Simulation summary

* orthorhombic ordered Hg0.4Zn0.6Se0.2Te0.8 (Imm2, #44): DFT-LDA first-shell Zn bond distance (max.) 2.612 Å
* monoclinic ordered Mg0.25Cd0.5Zn0.25Te (Pm, #6), at 3 GPa: r2SCAN meta-GGA first-shell Zn bond distance (max.) 2.652 Å, relative volume variation -6.069 %
* monoclinic ZnWO4, -1% uniaxial strain along [010]: GGA-PBE first-shell Zn bond distance (max.) 2.237 Å, average strain perpendicular to the loading direction 0.286 %
* MgCdZn2Te4 (Cm), -0.75% biaxial strain in the (001) plane: r2SCAN meta-GGA first-shell Zn bond distance (max.) 2.666 Å, perpendicular strain ε_⊥ along the (001) normal 0.774 %
* Pt3Zn3Sb2 (Pmm2), at 8 GPa: GGA-PBEsol first-shell Zn bond distance (max.) 3.017 Å, relative volume variation -5.795 %
* orthorhombic ordered Cd0.5Zn0.5Se0.5Te0.5 (Pmm2, #25), -0.8% biaxial strain in the (100) plane: GGA-PBE first-shell Zn bond distance (max.) 2.650 Å, perpendicular strain ε_⊥ along the (100) normal 0.676 %
* orthorhombic Mg2ZnO3 (Immm, #71), +1.5% biaxial strain in the (001) plane: GGA-PBEsol first-shell Zn bond distance (max.) 2.146 Å, perpendicular strain ε_⊥ along the (001) normal -0.829 %
* monoclinic ordered Cd0.5Zn0.5S0.125Te0.875 (Cm, #8), -2% biaxial strain in the (100) plane: GGA-PBE first-shell Zn bond distance (max.) 2.724 Å, perpendicular strain ε_⊥ along the (100) normal 2.075 %
* monoclinic ordered Cd0.25Zn0.75O (Cm, #8), +1.2% biaxial strain in the (001) plane: GGA-PBEsol first-shell Zn bond distance (max.) 2.026 Å, perpendicular strain ε_⊥ along the (001) normal -1.552 %
* orthorhombic Cd2ZnTe3 (Imm2, #44): GGA-PBEsol first-shell Zn bond distance (max.) 2.660 Å
* CdZn2O3 (Cm), +2% uniaxial strain along [010]: GGA-PBEsol first-shell Zn bond distance (max.) 2.038 Å, average strain perpendicular to the loading direction -0.762 %
* orthorhombic ZnGeN2: GGA-PBE first-shell Zn bond distance (max.) 2.070 Å